[PBE+D3(BJ)] ordered W0.5Mo0.5Se2 (Pmma): reciprocal of the direction-averaged inverse hole effective mass = 0.905 m₀
[DFT-LDA] MoSeS (C2/m), 2D slab, 1 layer: reciprocal of the direction-averaged inverse hole effective mass = 0.597 m₀